First-principles data

Calculations on Mo₂NbZrN₄ (space group P2/m) with DFT (LDA) yield a density of states within about 0.2 eV of the Fermi energy of 0.321 states/eV per atom.
With DFT-PBEsol, we obtain for GaAlN2 (space group P3m1) a cell volume per atom of 11 Å³ per atom.